Calculated properties

When Bi_{Ge} in GeSi5 [C2/m, no. 12] (1 of 6 replaced) is calculated with GGA-PBEsol, the ΔE_sub is 1.33 eV. When P_{Te} in MoSeTe [P-3m1, no. 164] (+1.2% biaxial strain in the (0001) plane (indexed on the ordered cell), 1 in 8) is calculated with MACE-MPA-0 (machine-learned potential) (remark: doubtful: it includes the strain energy of another functional's geometry), the ΔE_sub is 0.49 eV.